Calculated properties

Compound, System, Functional, Remark, Effective correlation energy U_eff at charge state 0 [eV]
Al on Hf's site near the interface of amorphous HfO2 on amorphous Al2O3, "2.2 Å into the amorphous HfO2 from interface 2, at a site bonded to 6 O", HISS, one site in one model; involves a charge at which the stack's own anions bond to each other; not converged with the cell's size; the same calculation in HSE06 missed its lab check, -0.31
Al_Si near the SiO2/Al0.25Ga0.75N polar-face interfaces, "1.9 Å into the amorphous SiO2 from interface 2, the N face, (000-1), of Al0.25Ga0.75N against SiO2, at a site bonded to 1 N + 3 O", HISS, one site in one model; includes a wider rearrangement of the stack; involves a charge at which the stack's own anions bond to each other; the same calculation in HSE06 missed its lab check, 0.59